| Compound | Symmetry | Case | Functional | Remark | E_surf [J/m2] |
|---|---|---|---|---|---|
| Cs2TiBr5I | I4mm | (100) slab, 7.7 Å slab | DFT-PBEsol | - | 0.1 |
| Ga4AlP3Sb2 | Cm | (010) surface, 6.1 Å film | HSEsol+SOC | doubtful: it includes the strain energy of another functional's geometry | 0.8 |
| CdAlAsSe | R3m | (11-20) slab, 8.2 Å slab | PBEsol+D3(BJ) | doubtful: it includes the strain energy of another functional's geometry | 0.7 |
| RbKCdO2 | I4mm | (110) slab, 8.5 Å slab | DFT-r2SCAN | - | 0.2 |
| Sc3Pt2Ga3 | P-62m | (10-10) slab, 18.3 Å slab | optB88-vdW | doubtful: it includes the strain energy of another functional's geometry | 1.7 |
| Si3C | Cmcm | (001) slab, 6.6 Å slab | Tersoff (force field) | - | 1.4 |
| BaIrCu | C2/m | (100) slab, 21.2 Å slab | DFT-r2SCAN | - | 0.6 |
| Ti3CuAl2 | P2/m | (001) slab, 13.7 Å slab | DFT-r2SCAN | - | 1.9 |
| BaIr2Sn2 | I4/mmm | (100) slab, 6.7 Å slab | PET-OMAD-S (machine-learned potential) | - | 1.1 |
| BiAsS3 | Pnma | (001) surface, 6.5 Å film | DFT-PBEsol | - | 0.2 |
| Ti3SnC | P4/mbm | (100) slab, 8.9 Å slab | PET-MAD-S 1.6 (machine-learned potential) | doubtful | 2.3 |
| Au2AgZn4 | R-3m | (0001) surface, 13.8 Å film | DFT-HSE06 | doubtful: it includes the strain energy of another functional's geometry | 0.8 |
| Ru2PtAl3 | P4/mmm | (101) slab, 8.6 Å slab | DFT-PBEsol | - | 2.7 |
| NbCrTe5 | P21/m | (010) surface, 9.3 Å film | PET-OMat-S (machine-learned potential) | - | 0.6 |
| KAu3Sn3 | Pmmn | (001) slab, 9.3 Å slab | r2SCAN+SOC | - | 0.5 |
| MnPt3Cu | Cmcm | (110) surface, 7.6 Å film | HSE12s | not the ground state; doubtful: it includes the strain energy of another functional's geometry | 1.9 |
| scheelite LiYF4 | - | (001) slab, 8.0 Å slab | vdW-DF-cx | doubtful: it includes the strain energy of another functional's geometry | 0.8 |
| IrTe5 | C2/m | (010) slab, 6.1 Å slab | PET-OMat-S (machine-learned potential) | - | 0.4 |
| Y6MnSn2 | P-62m | (10-10) slab, 20.9 Å slab | optB88-vdW | doubtful: it includes the strain energy of another functional's geometry | 1.2 |
| Zr2MoGe6 | C222 | (001) slab, 13.7 Å slab | r2SCAN+SOC | doubtful: it includes the strain energy of another functional's geometry | 1.5 |
| Rb2MgCl2I2 | I4/mmm | (100) surface, 5.1 Å film | mBEEF | doubtful: it includes the strain energy of another functional's geometry | 0.2 |
| Y3Pt2Ga4 | C2/m | (001) slab, 15.4 Å slab | DFT-r2SCAN | - | 1.3 |
| TiRh3 | Pm-3m | (111) slab, 8.8 Å slab | HSEsol | doubtful: it includes the strain energy of another functional's geometry | 2.6 |
| PoGa2Se4 | I4/m | (100) slab, 7.5 Å slab | DFT-PBEsol | - | 0.3 |